First-principles data

Crystal & Space group & Functional & Result \\
\hline
trigonal I$_6$K$_2$Th & P$\bar{3}$1m, trigonal & r2SCAN+rVV10 & electrons per atom (filled shells, K 3p) 6.0; band centre from the valence band top (filled shells, K 3p) -12.45 eV; electrons per atom (filled shells, Th 6d) 2.3; electrons per atom (filled shells, Th 5f) 0.6; band centre from the valence band top (filled shells, Th 5f) -0.62 eV; electrons per atom (filled shells, I 5p) 5.4 \\
monoclinic C$_{30}$H$_{30}$Fe$_2$N$_6$O$_{11}$ & C2, monoclinic & r2SCAN+rVV10 & electrons per atom (filled shells, N 2p) 3.3; band centre from the valence band top (filled shells, N 2p) -5.05 eV; electrons per atom (filled shells, H 1s) 0.7; band centre from the valence band top (filled shells, H 1s) -6.13 eV; electrons per atom (filled shells, Fe 3d) 5.8; band centre from the valence band top (filled shells, Fe 3d) -3.70 eV \\
epsilon-NbN & P63/mmc & r2SCAN meta-GGA & electrons per atom (filled shells, Nb 4d) 3.5; band centre from the Fermi level (filled shells, Nb 4d) -3.82 eV; electrons per atom (filled shells, N 2p) 4.1; band centre from the Fermi level (filled shells, N 2p) -5.48 eV \\
monoclinic Ag$_6$Au$_2$In & C2/c, monoclinic & r2SCAN meta-GGA & electrons per atom (filled shells, Ag 4d) 9.9; band centre from the Fermi level (filled shells, Ag 4d) -4.77 eV; electrons per atom (filled shells, Au 5d) 9.7; band centre from the Fermi level (filled shells, Au 5d) -4.54 eV; electrons per atom (filled shells, In 5s) 1.4; band centre from the Fermi level (filled shells, In 5s) -6.06 eV \\
orthorhombic InS$_6$Tm$_3$ & Pnnm, orthorhombic & r2SCAN meta-GGA & electrons per atom (filled shells, Tm 5d) 1.8; electrons per atom (filled shells, In 5s) 0.9; band centre from the valence band top (filled shells, In 5s) -6.41 eV; electrons per atom (filled shells, In 5p) 1.6; electrons per atom (filled shells, S 3p) 4.7; band centre from the valence band top (filled shells, S 3p) -2.46 eV \\
BaPdRhO6 & P312 & r2SCAN meta-GGA & electrons per atom (filled shells, O 2p) 4.8; band centre from the valence band top (filled shells, O 2p) -2.97 eV \\
rhombohedral Cd$_2$FeO$_6$Pu & R$\bar{3}$, rhombohedral & r2SCAN+U & electrons per atom (filled shells, Pu 5f) 4.6; band centre from the valence band top (filled shells, Pu 5f) -1.84 eV; electrons per atom (filled shells, O 2p) 5.0; band centre from the valence band top (filled shells, O 2p) -2.55 eV \\
orthorhombic B$_2$K$_3$LaO$_6$ & Pnnm, orthorhombic & r2SCAN meta-GGA & electrons per atom (filled shells, B 2p) 1.1; band centre from the valence band top (filled shells, B 2p) -3.98 eV; electrons per atom (filled shells, O 2p) 4.9; band centre from the valence band top (filled shells, O 2p) -2.38 eV \\
triclinic C$_{14}$H$_{11}$N$_2$O$_{11}$Tb & P$\bar{1}$, triclinic & r2SCAN+rVV10 & electrons per atom (filled shells, N 2p) 3.5; band centre from the valence band top (filled shells, N 2p) -3.71 eV; electrons per atom (filled shells, H 1s) 0.5; band centre from the valence band top (filled shells, H 1s) -6.12 eV; electrons per atom (filled shells, Tb 5d) 1.2; band centre from the valence band top (filled shells, Tb 5d) -3.22 eV \\
Zr2BiS & R3m & r2SCAN meta-GGA & electrons per atom (filled shells, Zr 4d) 3.2; band centre from the Fermi level (filled shells, Zr 4d) -3.03 eV; electrons per atom (filled shells, Bi 6s) 1.6; band centre from the Fermi level (filled shells, Bi 6s) -11.57 eV; electrons per atom (filled shells, Bi 6p) 3.6; band centre from the Fermi level (filled shells, Bi 6p) -3.12 eV \\
orthorhombic Ag$_2$Ge$_4$La$_3$Pt$_2$ & Immm, orthorhombic & r2SCAN meta-GGA & electrons per atom (filled shells, Ag 4d) 9.7; band centre from the Fermi level (filled shells, Ag 4d) -5.00 eV; electrons per atom (filled shells, Ge 4s) 1.4; band centre from the Fermi level (filled shells, Ge 4s) -8.65 eV; electrons per atom (filled shells, Ge 4p) 3.0; band centre from the Fermi level (filled shells, Ge 4p) -2.64 eV \\
cubic CuInMgPt & F$\bar{4}$3m, cubic & r2SCAN meta-GGA & electrons per atom (filled shells, In 5p) 2.9; band centre from the Fermi level (filled shells, In 5p) -3.66 eV \\